[HISS] TiVO4 (Pmma), (100) surface, 7.6 Å film (remark: doubtful): EA = 6.1 eV
[r2SCAN meta-GGA] rock-salt GaN (Fm-3m), (110) surface, 13.4 Å film: EA = 4.6 eV [experimental value: GaN (P63mc): electron affinity = 4.1 eV (n-type)]
[SG4] (010) BaO6Sr5 surface (C2/m, monoclinic), 11.0 Å film: EA = 1.2 eV
[HLE17] BaAgSbSe3 (P21/m), (010) surface, 10.6 Å film: EA = 4.4 eV
[DFT (PBEsol)] (010) LiNaTe surface (Pnma, orthorhombic), 6.8 Å film: EA = 2.7 eV
[DFT (PBEsol)] (110) Mn2O8SnSr2 surface (C2/m, monoclinic), 10.4 Å film: EA = 3.4 eV
[r2SCAN meta-GGA] (100) MgPbSe2 surface (C2/m, monoclinic), 16.2 Å film: EA = 3.2 eV
[DFT-LDA] (100) Ba2OP2Sr2 surface (I4/mmm, tetragonal), 9.6 Å film: EA = 1.8 eV
[PBEsol+D3(BJ)] (010) Cd3Mg2S2Se3 surface (Cm, monoclinic), 8.4 Å film: EA = 4.0 eV
[HSE06 hybrid DFT] K2AgAuS2 (C2/m), (010) surface, 6.3 Å film: EA = 2.3 eV
[HSE06 hybrid DFT] (110) Cd4MgO5 surface (I4/mmm, tetragonal), 4.6 Å film: EA = 3.9 eV
[HISS] (11-20) H6MnNaRb2 surface (P-3m1, trigonal), 11.9 Å film: EA = 1.4 eV
[HSE06+D3] AsAuTe (Pca2_1, orthorhombic), sheet, 1 layer: EA = 4.0 eV
[v2-sregTM] MgHgS2 (Pmc21), (110) surface, 10.6 Å film: EA = 4.3 eV
[r2SCAN meta-GGA] (110) Ca2O7Ta2 surface (C2/m, monoclinic), 16.3 Å film: EA = 2.2 eV
[HISS] (100) Ba5SSe4 surface (Immm, orthorhombic), 9.2 Å film: EA = 1.6 eV
[DFT-LDA] Cl3Li2Tl, (010) film, about 8 Å thick (on the ordered crystal's own axes): EA = 3.3 eV
[HSE06 hybrid DFT] (11-20) F6KRh surface (R-3, rhombohedral), 3.7 Å film: EA = 7.2 eV
[r2SCAN+D4] GaHgITe, sheet (remark: doubtful): EA = 3.7 eV
[rVV10] GeSSe (Pmm2), sheet, 1 layer (remark: doubtful): EA = 4.4 eV
[rVV10] AsCuO2 (P-1, triclinic), sheet, 3 layers: EA = 3.3 eV
[HSE06 hybrid DFT] (11-20) Ba2CuLiP2 surface (P-6m2, hexagonal), 4.3 Å film: EA = 1.5 eV
[r2SCAN+D3(BJ)] HfSe4Te (P2/m, monoclinic), sheet, 4 layers: EA = 4.7 eV
[PBEsol+D3(BJ)+SOC] AsClSe (P3m1, trigonal), sheet, 1 layer (remark: doubtful): EA = 4.3 eV
[HSE06+D3] At (Cmce, orthorhombic), sheet, 1 layer: EA = 4.7 eV
[HSE06 hybrid DFT] (111) Ra2Sn surface (Fm-3m, cubic), 9.8 Å film (remark: doubtful: this k-mesh is coarse for a metal): EA = 2.0 eV
[HSE06 hybrid DFT] (010) AgGaSe3Zn surface (Cm, monoclinic), 8.0 Å film: EA = 3.8 eV
[HISS] (100) C3HfSi2 surface (Imm2, orthorhombic), 9.6 Å film: EA = 3.0 eV
[vdW-DF3-opt1] (010) GaInS2 surface (P2_1/m, monoclinic), 9.2 Å film: EA = 3.7 eV
[r2SCAN meta-GGA] AgGaP2S6 (C2, monoclinic), sheet, 1 layer: EA = 4.3 eV
[DFT (PBEsol)] (11-20) Ca2MgO3 surface (P-3m1, trigonal), 8.1 Å film: EA = 1.6 eV
[DFT-LDA] (110) RbSTl surface (C2/m, monoclinic), 4.2 Å film: EA = 2.1 eV